Computed values

r2SCAN predicts that sigma-5 (310)[001] symmetric tilt grain boundary in fcc Ir with S impurity (solute coverage of one atom per 0.94 nm²) (remark: not checked against measurements) has a solute energy at the most stable free-surface site on either side of the fracture, relative to substitutional solution in bulk Ir (negative = segregates) of -5.62 eV.